Simulation summary

Within r2SCAN meta-GGA, a (101) slab of tetragonal LiBe4H3(BH4)6 in No. 81 is found to have a γ_surf of 0.02 J/m^2.
A (111) slab of double perovskite Ba2ZnUO6 was studied in r2SCAN meta-GGA, where its γ_surf equals 0.83 J/m^2.